{"compound": "NbTi3O8", "space_group": "C2/m, monoclinic", "system": "neutral Ti monovacancy (VTi) (site 2 of 2), simulation box of 36 atoms", "method": "r2SCAN", "D(E) averaged from about 0.4 eV below to about 0.4 eV above EF [states/eV per atom]": 0.265}
{"compound": "Ca2Cu2PAs", "space_group": "P-6m2", "method": "PET-MAD-S 1.6 (machine-learned potential)", "heat of formation [eV atom⁻¹]": -0.97}
{"compound": "Ba2SrPb2Nb4O15", "space_group": "P3m1", "method": "HSE06", "heat of formation [eV atom⁻¹]": -2.70}
{"compound": "Hf4ZnGaN2", "space_group": "P-6m2, hexagonal", "system": "Co atom occupying a Zn lattice site (CoZn), site fraction 1/4", "method": "r2SCAN", "D(E) averaged from about 0.4 eV below to about 0.4 eV above EF [states/eV per atom]": 0.376}
{"compound": "Mg2NbPd3", "space_group": "P4/mmm, tetragonal", "system": "(110) face, 8.2 Å thick layer", "method": "r2SCAN+D3(BJ)-ATM", "WF [eV]": 4.18}
{"compound": "Sc3In7", "space_group": "P-1, triclinic", "system": "Hf atom occupying a Sc lattice site (HfSc) (next to 10 In and 2 Sc), site fraction 1/9", "method": "r2SCAN", "D(E) averaged from about 0.4 eV below to about 0.4 eV above EF [states/eV per atom]": 0.470}
{"compound": "Sr5Ge3", "space_group": "I4/mcm, tetragonal", "system": "Si atom occupying a Ge lattice site (SiGe) (8-fold site), site fraction 1/12", "method": "rVV10", "remark": "doubtful: it includes the strain energy of another functional's geometry", "ΔE_sub [eV]": 0.61}
{"compound": "Fe3PdPtNi2", "space_group": "P-1, triclinic", "method": "HSE06", "calculated band gap [eV]": 0.00}
{"compound": "ScAgZn2", "space_group": "Fm-3m, cubic", "system": "neutral Ag monovacancy (VAg), 32-atom host supercell, chemical potentials taken from the elemental phases", "method": "HSE06", "remark": "doubtful: it includes the strain energy of another functional's geometry", "ΔEf [eV]": 2.04}
{"compound": "Ta2W3", "space_group": "R-3m, rhombohedral", "system": "neutral W monovacancy (VW) (next to 6 Ta and 2 W), simulation box of 35 atoms", "method": "r2SCAN", "mean radial displacement of the defect's first coordination shell (positive outward) [Å]": -0.070, "maximum atomic displacement in the host lattice [Å]": 0.086}
{"compound": "hexagonal perovskite CsVCl3", "system": "(10-10) face, 12.4 Å thick layer", "method": "HSE06", "remark": "not the ground state", "ionization potential (IP) [eV]": 4.13}
{"compound": "Sc3AlO", "space_group": "Pmmm, orthorhombic", "method": "r2SCAN", "D(E) averaged from about 0.4 eV below to about 0.4 eV above EF [states/eV per atom]": 0.541, "polycrystalline shear modulus in the Voigt-Reuss-Hill approximation [GPa]": 47.96, "polycrystalline Young's modulus (Hill) [GPa]": 123.6, "Poisson's ratio from the Hill-averaged bulk and shear moduli": 0.289, "longitudinal sound speed in the polycrystalline material [km/s]": 6.845, "shear sound speed (polycrystalline) [km/s]": 3.731}
{"compound": "HfZr2VTe8", "space_group": "P2/m", "system": "neutral Te vacancy (site 1 of 4), 24-atom cell", "method": "r2SCAN+D3(BJ)", "D(E) averaged from about 0.4 eV below to about 0.4 eV above EF [states/eV per atom]": 0.290, "spin polarization near the Fermi level [%]": 45.56, "total spin moment ms of the cell [μB]": 4.067, "largest local spin magnetic moment μ_spin [μB]": 2.154}
{"compound": "GaFe3N4", "space_group": "P-43m, cubic", "method": "MACE-MPA-0 (machine-learned potential)", "shear sound speed (polycrystalline) [km/s]": 2.172, "Debye temperature from elastic wave velocities [K]": 331.0}
{"compound": "TaFeB", "space_group": "P-62m, hexagonal", "system": "(10-10) face, 5.1 Å thick layer", "method": "PBEsol+SOC", "surface energy γ [J m-2]": 4.05}
{"compound": "MoNi2Si3", "space_group": "Pmc21, orthorhombic", "system": "neutral Ni monovacancy (VNi) (next to 3 Mo, 2 Ni and 5 Si), simulation box of 24 atoms", "method": "r2SCAN", "mean radial displacement of the defect's first coordination shell (positive outward) [Å]": -0.044, "maximum atomic displacement in the host lattice [Å]": 0.173}
{"compound": "Y2MnNiO6", "space_group": "C2/m, monoclinic", "system": "neutral Y monovacancy (VY), 40-atom host supercell, chemical potentials taken from the elemental phases", "method": "HSE06", "remark": "doubtful: it includes the strain energy of another functional's geometry", "ΔEf [eV]": 13.56}
{"compound": "NiSn4", "space_group": "P4/nbm, tetragonal", "system": "Al atom occupying a Sn lattice site (AlSn), x_Al = 12.5%", "method": "PBEsol", "lattice constant a [Å]": 6.167, "c-axis lattice parameter [Å]": 5.628, "average nearest-neighbor distance at the 2-coordinate dopant site [Å]": 2.513, "relative change in mean atomic volume [%]": -3.775}
{"compound": "Sr15CaSb4As4", "space_group": "Imm2", "method": "r2SCAN", "D(E) averaged from about 0.4 eV below to about 0.4 eV above EF [states/eV per atom]": 0.459}
{"compound": "PdCoNiSn4", "space_group": "P1, triclinic", "method": "HSE06", "D(E) averaged from about 0.4 eV below to about 0.4 eV above EF [states/eV per atom]": 0.366, "formation energy referenced to the C2/m phases of PdNi2Sn4 and PdCo2Sn4 [meV per atom]": -1.566}
{"compound": "ordered Ge1.5Si1.5N4", "space_group": "P-6, hexagonal", "system": "neutral interstitial Si (Si_i), 28-atom host supercell, chemical potentials taken from the elemental phases", "method": "LDA", "remark": "doubtful: it includes the strain energy of another functional's geometry", "ΔEf [eV]": 1.95}
{"compound": "Ca4Sn8Bi5Sb3", "space_group": "Cm, monoclinic", "method": "PBEsol", "formation energy referenced to the Cmcm phases of CaSn2Bi2 and CaSn2Sb2 [meV per atom]": -2.258}
{"compound": "Mg2Cd3S5", "space_group": "R-3m", "system": "In substituting for Cd (site 2 of 2), 1 in 9", "method": "r2SCAN", "ΔE_sub [eV]": 0.54}
{"compound": "Nb4W5", "space_group": "I4/mmm, tetragonal", "system": "(100) face, 4.8 Å thick layer", "method": "HISS", "calculated band gap [eV]": 0.00}